Within r²SCAN, orthorhombic ScGe2 (Cmcm) is found to have a bulk modulus of 86 GPa.